First-principles data

We ran GGA-PBEsol on the (11-20) surface of ZrTiNb2N4 (P3m1) (6.0 Å film) and found that its workfunction is 3.77 eV.

When the (0 1 0) surface plane of PbLi2Rb2O4 (C2/m) (5.1 Å slab) is calculated with GGA-PBEsol, the workfunction is 3.68 eV.

When the (0 0 1) surface plane of Ga6ZnMg5 (Immm) (12.7 Å slab) is calculated with DFT-LDA, the workfunction is 4.02 eV.

We ran GGA-PBEsol on the (1 0 1) surface plane of Zn2Ni3W (P4/mmm) (10.3 Å slab) and found that its workfunction is 4.50 eV.

When the (1 0 0) surface plane of Sn2La2Sr (P4/mbm) (13.5 Å slab) is calculated with HISS, the workfunction is 3.61 eV.

We ran HSE03+SOC on a (11-20) slab of NiCaSi2 (thickness: approx. 8 Å, indexing: ordered cell, substitution: Ba for outermost Ca) and found that its workfunction is 2.81 eV.

When a (001) slab of Al2MnGe (thickness: approx. 8 Å, indexing: ordered cell, substitution: Tl for outermost Al) is calculated with BEEF-vdW, the workfunction is 3.90 eV.

When the (001) surface of USb (Fm-3m) (15.2 Å film) is calculated with DFT-LDA, the workfunction is 4.01 eV.

When the (0 0 1) surface plane of Au4La (I4/mmm) (9.7 Å slab) is calculated with HISS, the workfunction is 3.86 eV.

We ran WC on the (1 1 0) surface plane of W4B3 (C2/m) (11.8 Å slab) and found that its workfunction is 3.77 eV.

We ran r2SCAN meta-GGA on the (010) surface of VCr3 (Cmcm) (8.0 Å film) and found that its workfunction is 4.86 eV.

When the (1 0 0) surface plane of In2AsSb (C2/m) (13.5 Å slab) is calculated with DFT-LDA, the workfunction is 4.34 eV.

We ran DFT-LDA on the (11-20) surface plane of Ni2Co3Ir (P3m1) (6.4 Å slab) and found that its workfunction is 4.60 eV.

When a (110) film of Pd2AuZn (about 9 Å thick, with Mg for the outermost Au) is calculated with HSE06 hybrid DFT (remark: doubtful), the workfunction is 4.07 eV.

We ran HSE12s+SOC on a (001) slab of Ni5GeAs2 (~11 Å thick, indexed on the ordered crystal's axes) and found that its workfunction is 5.29 eV.

We ran DFT-LDA on the (0001) surface plane of GaCo2Ge2 (P-3m1) (9.4 Å slab) and found that its workfunction is 4.63 eV.

When a (001) slab of Pt3La3P2 (thickness: approx. 8 Å, indexing: ordered cell, substitution: Au for outermost Pt) is calculated with r2SCAN meta-GGA, the workfunction is 3.87 eV.

We ran GGA-PBEsol on the (1 1 0) surface plane of Ni2LaGeSb (P4/nmm) (4.3 Å slab) and found that its workfunction is 4.09 eV.

We ran DFT-LDA on the (010) surface of AuCoS2 (P2/c) (16.6 Å film) and found that its workfunction is 5.22 eV.

We ran r²SCAN+D3(BJ)-ATM on the (1 0 0) surface plane of InPtRhSc (I-4m2) (12.8 Å slab) and found that its workfunction is 4.01 eV.

We ran EV93 on the (010) surface of Ru3NiAl6 (Amm2) (8.6 Å film) and found that its workfunction is 4.21 eV.

When the (1 1 0) surface plane of full-Heusler Ru2TiGe (4.3 Å slab) is calculated with TASK, the workfunction is 3.96 eV.

When the (11-20) surface of GeSi8C (R3m) (7.4 Å film) is calculated with optB88-vdW, the workfunction is 4.97 eV.

When the (1 0 0) surface plane of Ru2BaGe2 (Fddd) (11.0 Å slab) is calculated with AM05, the workfunction is 3.20 eV.

When the (0 1 0) surface plane of TiNi (Pnma) (8.1 Å slab) is calculated with r2SCAN meta-GGA, the workfunction is 4.40 eV.

When the (10-10) surface plane of Ni3LaSi2 (P63/mmc) (6.8 Å slab) is calculated with GGA-PBEsol, the workfunction is 4.33 eV.

When a (100) slab of CoCdOS (thickness: approx. 11 Å, indexing: ordered cell, substitution: Zn for outermost Cd) is calculated with BEEF-vdW (remark: doubtful: the cells may differ in a second way, such as a distortion that only some of them made, so their differences needn't come from the stated change), the workfunction is 5.43 eV.

When the (001) surface of ZrPtGa2 (Pnma) (9.8 Å film) is calculated with r²SCAN+SOC, the workfunction is 4.01 eV.

When the (100) surface of SrPtAuSn2 (P4/nmm) (4.7 Å film) is calculated with GGA-PBEsol, the workfunction is 3.52 eV.

We ran HSE06 hybrid DFT on the (110) surface of Ti3Al7 (C2/m) (7.5 Å film) and found that its workfunction is 4.05 eV.

We ran r2SCAN meta-GGA on the (1 1 0) surface plane of NbTa3C (C2/m) (9.4 Å slab) and found that its workfunction is 3.50 eV.

We ran HSE06 hybrid DFT on the (10-10) surface of Ti3Ir2Ge3 (P-62m) (6.1 Å film) and found that its workfunction is 4.53 eV.